## reaction Cu(hfac)* → Cu* + hfac* on Al-terminated θ-CuAl2(001), hfac: hexafluoroacetylacetonate
harmonic transition-state theory on optB88-vdW//rev-vdW-DF2 results
remark: the same calculation in rev-vdW-DF2 missed its lab check on barriers; the surface itself rearranges; an earlier saddle may be higher
log₁₀ of the forward rate constant kf (s⁻¹) at 200 °C: 10.2
log₁₀ of the forward rate constant kf (s⁻¹) at 300 °C: 10.5
log₁₀ of the forward rate constant kf (s⁻¹) at 400 °C: 10.7
common logarithm of the rate constant of the back reaction in s⁻¹ per site, at 300 °C and unit coverages: 7.4

## reaction Ir(EtCp)(CO)2* + O* → Ir(EtCp)(CO)* + CO2* on Ir(111)
harmonic transition-state theory on optB88-vdW//rev-vdW-DF2 results
remark: the same calculation in rev-vdW-DF2 missed its lab check on barriers; only an estimate, as no saddle converged
200 °C forward rate constant per site at unit coverages, log10(k/s⁻¹): 7.2
300 °C forward rate constant per site at unit coverages, log10(k/s⁻¹): 8.4
400 °C forward rate constant per site at unit coverages, log10(k/s⁻¹): 9.3
common logarithm of the rate constant of the back reaction in s⁻¹ per site, at 300 °C and unit coverages: 7.3

## reaction CH3CH(CH2)NCHCNC(a) → CH3C(CH2)NCHCNC(a) + H(a) on δ-Ni2Si(100), Ni termination, b < a < c axis convention
harmonic transition-state theory on RPBE//rev-vdW-DF2 results
log₁₀ of the forward rate constant kf (s⁻¹) at 200 °C: 5.5
log₁₀ of the forward rate constant kf (s⁻¹) at 300 °C: 6.8
log₁₀ of the forward rate constant kf (s⁻¹) at 400 °C: 7.7
common logarithm of the rate constant of the back reaction in s⁻¹ per site, at 300 °C and unit coverages: 6.2

## Mo–ring bond cleavage in Mo(cyclo[CCHCHCHCHCH])(CO)3* on Mo(110) to give adsorbed Mo(CO)3 and adsorbed cyclo[CCHCHCHCHCH]
harmonic transition-state theory on RPBE//rev-vdW-DF2 results
log₁₀ of the forward rate constant kf (s⁻¹) at 200 °C: 4.3
log₁₀ of the forward rate constant kf (s⁻¹) at 300 °C: 5.6
log₁₀ of the forward rate constant kf (s⁻¹) at 400 °C: 6.5
common logarithm of the rate constant of the back reaction in s⁻¹ per site, at 300 °C and unit coverages: 4.3

## the reaction NiCp2* → Ni(cyclo[CCHCHCHCH])(Cp)* + H* on Ni/Si-terminated NiSi(111)
harmonic transition-state theory on r2SCAN+rVV10//rev-vdW-DF2 results
remark: the same calculation in rev-vdW-DF2 missed its lab check on barriers
log₁₀ of the forward rate constant kf (s⁻¹) at 200 °C: 4.6
log₁₀ of the forward rate constant kf (s⁻¹) at 300 °C: 6.1
log₁₀ of the forward rate constant kf (s⁻¹) at 400 °C: 7.1
common logarithm of the rate constant of the back reaction in s⁻¹ per site, at 300 °C and unit coverages: -12.4
log10 γ at 300 °C, γ = reaction probability per gas-surface collision: 0.0

## H-elimination step cyclo[CCHCHCHCHCH]* → cyclo[CCCHCHCHCH]* + H* on an Ru(10-11) slab
harmonic transition-state theory on RPBE//rev-vdW-DF2 results
log₁₀ of the forward rate constant kf (s⁻¹) at 200 °C: 9.1
log₁₀ of the forward rate constant kf (s⁻¹) at 300 °C: 9.8
log₁₀ of the forward rate constant kf (s⁻¹) at 400 °C: 10.4
common logarithm of the rate constant of the back reaction in s⁻¹ per site, at 300 °C and unit coverages: 7.1

## the reaction Co(EtCp)2* → Co(cyclo[C(CHCH3)CHCHCHCH])(EtCp)* + H* on Al/Co-terminated CoAl(110) precovered with 1.9 CH3CH(CH2)CH3 per nm², 1.6 nm² cell
harmonic transition-state theory on r2SCAN+rVV10//rev-vdW-DF2 results
remark: the same calculation in rev-vdW-DF2 missed its lab check on clean surfaces' barriers; the energy of spin polarization is rev-vdW-DF2's; the program warned about an electronic state; the slab's lower magnetic state isn't used; may be too fast, as any rise to the separated fragments isn't counted
log₁₀ of the forward rate constant kf (s⁻¹) at 200 °C: 6.7
log₁₀ of the forward rate constant kf (s⁻¹) at 300 °C: 7.8
log₁₀ of the forward rate constant kf (s⁻¹) at 400 °C: 8.7

## SiBr2Cl2(ads) → SiBr2Cl(ads) + Cl(ads) on C54-TiSi2(131) (Si/Ti termination, a < b < c)
harmonic transition-state theory on RPBE//rev-vdW-DF2 results
remark: it probably has a faster way to split; the reactant is unbound in this method, so this means little
log₁₀ of the forward rate constant kf (s⁻¹) at 200 °C: 12.7
log₁₀ of the forward rate constant kf (s⁻¹) at 300 °C: 12.7
log₁₀ of the forward rate constant kf (s⁻¹) at 400 °C: 12.8